Calculated properties

[HSE06 hybrid DFT] In4B9N13 [Cm]: calculated band gap E_g = 0.90 eV
[B3LYP] Ba13LaAcSn13O42 [P1]: calculated band gap E_g = 3.10 eV
[HSE06 hybrid DFT] barium titanium oxide (Ba3TiO5) [I4/mcm]: calculated band gap E_g = 4.23 eV
[HSE06+D3] CuC12As4N12F31 [P1]: calculated band gap E_g = 3.41 eV
[HSE06+D3] Pb2UO5 [Immm]: calculated band gap E_g = 3.17 eV
[r2SCAN meta-GGA] palladium titanium oxide (PdTi2O6) [P42/mnm]: calculated band gap E_g = 0.61 eV
[evGW0] LaBiO2Te [I4mm]: calculated band gap E_g = 1.76 eV
[HSE06 hybrid DFT] scheelite-type hafnium germanate: calculated band gap E_g = 6.18 eV